First-principles data

At the SevenNet-0+D3(BJ) (machine-learned potential) level, HfZr3F8 [R3m, #160] shows a lowest zone-centre optic mode frequency (negative when imaginary) of 65.04 cm⁻¹.
According to HSE, hexagonal close-packed titanium (+3% shear strain between [11-20] and [1-100]) has a lowest zone-centre optic mode frequency (negative when imaginary) of 59.84 cm⁻¹.
According to PET-OMat-S (machine-learned potential), Be2ZnHgSe4 [I-4, #82] has a lowest zone-centre optic mode frequency (negative when imaginary) of 55.23 cm⁻¹.
According to GGA-PBEsol, BaSeBr [Immm, #71] (-1.5% uniaxial strain along [010]) has a lowest zone-centre optic mode frequency (negative when imaginary) of 39.96 cm⁻¹, a one-third of the trace of the high-frequency dielectric tensor of 4.096 and a mean long-wavelength refractive index of 2.024.
According to r²SCAN, Cs4Au2SbP [Amm2, #38] has a lowest zone-centre optic mode frequency (negative when imaginary) of 26.93 cm⁻¹, a one-third of the trace of the high-frequency dielectric tensor of 6.271 and a mean long-wavelength refractive index of 2.504.
According to r²SCAN+D3(BJ), La4AsPI4 [C2/m, #12] (on the lattice of La4AsPBr4) has a lowest zone-centre optic mode frequency (negative when imaginary) of 57.59 cm⁻¹.
According to PET-OMat-S (machine-learned potential), Hf2InGa [Amm2, #38] has a lowest zone-centre optic mode frequency (negative when imaginary) of 77.88 cm⁻¹.
At the PET-OMat-S (machine-learned potential) level, Mg2SeTe [P4/mmm, #123] shows a lowest zone-centre optic mode frequency (negative when imaginary) of 30.46 cm⁻¹.
At the r²SCAN level, Ta2Se3 [P2_1/m, #11] (+2.4% biaxial strain in the (100) plane) shows a lowest zone-centre optic mode frequency (negative when imaginary) of 61.57 cm⁻¹.
At the GGA-PBEsol level, Sr4SSe3 [P4/mmm, #123] shows a lowest zone-centre optic mode frequency (negative when imaginary) of 50.02 cm⁻¹.
According to r²SCAN, SiGe4C [P3m1, #156] (at 4.5 GPa) has a lowest zone-centre optic mode frequency (negative when imaginary) of 66.02 cm⁻¹.
At the r²SCAN level, PbGe5Si2 [P3m1, #156] (remark: metallic, and in good metals electrons carry most of the heat; the lattice part leaves out scattering by electrons, so may be too high) shows a lowest zone-centre optic mode frequency (negative when imaginary) of 33.16 cm⁻¹, a Tr(κL)/3 at 300 K of 8.389 W/(m K), a basal-plane (⊥ c) lattice thermal conductivity at T = 300 K of 11.10 W/(m K), a lattice contribution to the c-axis thermal conductivity at 300 K of 2.958 W/(m K) and an average lattice thermal conductivity of the isotopically pure crystal at 300 K of 9.321 W/(m K).